| compound | space group | case | method | remark | result |
|---|---|---|---|---|---|
| (100)-oriented Fe1 Mn1 Ni2 surface | I4̄m2 | 7.0 Å thick film | PBEsol | not the ground state; doubtful | electronic DOS in a window of about ±0.2 eV centered on the Fermi energy 1.037 states/eV per atom |
| (010)-oriented Ni1 Pd1 Si2 surface | Pmc2₁ | 5.8 Å thick film | LDA | - | electronic DOS in a window of about ±0.2 eV centered on the Fermi energy 0.527 states/eV per atom |
| NiCuAl2 | P4/mmm | (110) surface, 8.2 Å film | PBE | - | electronic DOS in a window of about ±0.2 eV centered on the Fermi energy 0.423 states/eV per atom |
| HfVS4 | P2/m | sheet, 1 layer | LDA | - | electronic DOS in a window of about ±0.2 eV centered on the Fermi energy 0.595 states/eV per atom; spin polarisation near the Fermi level 53.69 %; max. atomic spin moment ms 0.755 Bohr magnetons |
| (010)-oriented As1 Nb6 P5 surface | Imm2 | 10.1 Å thick film | PBE | - | electronic DOS in a window of about ±0.2 eV centered on the Fermi energy 0.524 states/eV per atom |
| (001)-oriented bcc Fe surface | - | 7.1 Å thick film | PBE | doubtful | electronic DOS in a window of about ±0.2 eV centered on the Fermi energy 1.083 states/eV per atom |
| (100)-oriented C6 Ti5 W1 surface | C2/m | 12.8 Å thick film | LDA | - | electronic DOS in a window of about ±0.2 eV centered on the Fermi energy 0.242 states/eV per atom |
| (101̄0)-oriented 1T-PtTe₂ surface | - | 10.5 Å thick film | PBEsol | - | electronic DOS in a window of about ±0.2 eV centered on the Fermi energy 0.346 states/eV per atom |
| ordered W₀.₅Mo₀.₅Si₂ | - | (100)-oriented film, film thickness ca. 8 Å, Miller indices {001} in the underlying tetragonal lattice, Ge substitution at the outermost Si positions | PBEsol | - | electronic DOS in a window of about ±0.2 eV centered on the Fermi energy 0.577 states/eV per atom |
| Al1 Sb1 | R3̄m | atomically thin sheet, 1-layer | rev-vdW-DF2 | - | electronic DOS in a window of about ±0.2 eV centered on the Fermi energy 0.473 states/eV per atom |
| Au1 Na2 | I4/mcm | - | PBEsol | - | electronic DOS in a window of about ±0.2 eV centered on the Fermi energy 0.289 states/eV per atom |
| (0001)-oriented hcp Ag surface | - | 7.1 Å thick film | PBEsol | - | electronic DOS in a window of about ±0.2 eV centered on the Fermi energy 0.299 states/eV per atom |
| (112̄0)-oriented Pd1 Pt1 Sb1 Sn1 surface | P3m1 | 4.1 Å thick film | PBEsol | - | electronic DOS in a window of about ±0.2 eV centered on the Fermi energy 0.301 states/eV per atom |
| CoNi2Si6 | I4/mmm | (100) surface, 5.7 Å film | LDA | - | electronic DOS in a window of about ±0.2 eV centered on the Fermi energy 0.496 states/eV per atom |
| (112̄0)-oriented Al1 Sc2 surface | P6₃/mmc | 4.9 Å thick film | rev-vdW-DF2 | - | electronic DOS in a window of about ±0.2 eV centered on the Fermi energy 1.901 states/eV per atom |
| (110)-oriented ordered Ta₀.₅Nb₀.₅ surface | Pm3̄m | 7.0 Å thick film | PBEsol | - | electronic DOS in a window of about ±0.2 eV centered on the Fermi energy 1.182 states/eV per atom |
| B1 Co1 | Pnma | - | revPBE | doubtful | electronic DOS in a window of about ±0.2 eV centered on the Fermi energy 0.172 states/eV per atom |
| Ag1 Au2 | - | (0001)-oriented film, approximately 14 Å thick, {111} in cubic notation, with palladium replacing the outermost gold | r2SCAN | - | electronic DOS in a window of about ±0.2 eV centered on the Fermi energy 0.422 states/eV per atom |
| Co1 Fe1 | - | (110)-oriented film, thickness ≈ 10 Å, Hf substituted for the outermost Fe | PBE | - | electronic DOS in a window of about ±0.2 eV centered on the Fermi energy 0.636 states/eV per atom; spin polarisation near the Fermi level -11.81 %; max. atomic spin moment ms 2.827 Bohr magnetons |
| (110)-oriented C1 N1 Zr2 surface | P4/mmm | 13.8 Å thick film | LDA | - | electronic DOS in a window of about ±0.2 eV centered on the Fermi energy 0.260 states/eV per atom |
| (112̄0)-oriented Al1 Co1 Rh1 surface | P3m1 | 5.4 Å thick film | PBEsol | - | electronic DOS in a window of about ±0.2 eV centered on the Fermi energy 1.269 states/eV per atom; spin polarisation near the Fermi level -50.30 %; max. atomic spin moment ms 1.582 Bohr magnetons |
| Ge2 Pd6 Si1 | P6̄2m | - | PBE | - | electronic DOS in a window of about ±0.2 eV centered on the Fermi energy 0.258 states/eV per atom |
| Cs1 Si1 | Cmcm | - | AM05 | - | electronic DOS in a window of about ±0.2 eV centered on the Fermi energy 0.580 states/eV per atom; average electron speed at the Fermi level 3.275 10⁵ m/s |
| Hg1 Y1 | Pm3̄m | - | LDA (VWN) | - | electronic DOS in a window of about ±0.2 eV centered on the Fermi energy 1.200 states/eV per atom; average electron speed at the Fermi level 3.135 10⁵ m/s |
| (010)-oriented Co1 Cu1 Ni1 surface | Imm2 | 8.8 Å thick film | PBEsol | - | electronic DOS in a window of about ±0.2 eV centered on the Fermi energy 1.220 states/eV per atom; spin polarisation near the Fermi level -75.18 %; max. atomic spin moment ms 1.836 Bohr magnetons |
| O1-CoO2 | P-3m1 | sheet, 2 layers | rev-vdW-DF2 | - | electronic DOS in a window of about ±0.2 eV centered on the Fermi energy 0.842 states/eV per atom; spin polarisation near the Fermi level -56.18 %; max. atomic spin moment ms 0.634 Bohr magnetons |
| ε-Cu3Sn | Pmmn | - | PBEsol | - | electronic DOS in a window of about ±0.2 eV centered on the Fermi energy 0.267 states/eV per atom |
| (001)-oriented V1 W2 surface | Fmmm | 6.5 Å thick film | PBEsol | - | electronic DOS in a window of about ±0.2 eV centered on the Fermi energy 1.050 states/eV per atom |
| ZnAg3 | P63/mmc | (0001) surface, 4.6 Å film | PBEsol | doubtful | electronic DOS in a window of about ±0.2 eV centered on the Fermi energy 0.410 states/eV per atom |
| Hf₂InC MAX phase | - | - | vdW-DF-cx | - | electronic DOS in a window of about ±0.2 eV centered on the Fermi energy 0.246 states/eV per atom |
| Sb1 Sn1 | I4̄m2 | - | PBE | - | electronic DOS in a window of about ±0.2 eV centered on the Fermi energy 0.513 states/eV per atom |
| MnP-type PtGe | Pnma | (001) surface, 12.1 Å film | AM05 | - | electronic DOS in a window of about ±0.2 eV centered on the Fermi energy 0.345 states/eV per atom |